Simulation summary

With r²SCAN+rVV10, we obtain for the reaction Cl* + H* → HCl(g) (recombinative desorption) at neighbouring atoms of two dimers in one row (Ge-Cl and Ge-H) on otherwise clean Ge(001)-2×1, with one C atom as the first atom's partner in its dimer (2.56 nm² cell) (remark: not checked against measurements) a net reaction energy to the desorbed, separated products of 1.65 eV, an energy change of reaction up to the adsorbed products of 1.52 eV and an energy cost of desorbing the gaseous product from the surface of 0.13 eV.